DFT results

Ag3GaSnO5 in P31m by r2SCAN+rVV10 => net magnetization 0.00 Bohr magnetons per atom
KCoO₂ in I4̄2d by r2SCAN+U => maximum altermagnetic splitting ΔE_max 0.24 eV, average AM spin splitting 0.014 eV, energy gain of the most stable altermagnetic configuration over the lowest non-altermagnetic one 68.4 meV per magnetic atom
Ag5TiS4 in P-1 by r2SCAN+rVV10 (remark: the magnetic order is undecided) => largest atom-resolved magnetic moment 0.12 μ_B, magnetic polarization J 0.01 T, absolute value of the spin polarization at EF 6 %, energy by which FM order is favored over the best competing order 0.0 meV per magnetic atom
Fr₂RaSrBi₂ in P4̄m2 by r2SCAN+rVV10 => density ρ 6.05 g/cc
Na2BeSiO4 in I-4 by r2SCAN meta-GGA => bulk modulus K 101 GPa
Cu4Ti3O8 in P2/m by r2SCAN meta-GGA => density ρ 4.91 g/cc, ΔE vs. competing phases 57 meV per atom, cohesive energy per atom 5.63 eV atom⁻¹
BaPt₂O₅ in C2/m by r2SCAN meta-GGA (remark: the magnetic order is undecided) => net magnetization 0.03 Bohr magnetons per atom
FeGe₂ in Fm3̄m by r2SCAN meta-GGA => ΔEf 0.21 eV atom⁻¹
Cu₂FeF₆ in Cmcm by r2SCAN+U => ΔEf -1.96 eV atom⁻¹
InWO in P1̄ by r2SCAN meta-GGA => density ρ 9.69 g/cc, ΔE vs. competing phases 75 meV per atom, cohesive energy per atom 5.38 eV atom⁻¹, density of states at the Fermi level 0.27 per eV per atom
Co₂Be (011) in Pnma by r2SCAN meta-GGA => work function Φ 4.82 eV
Zr3Fe2CoSn3 in P-62m by r2SCAN meta-GGA => net magnetization 0.00 Bohr magnetons per atom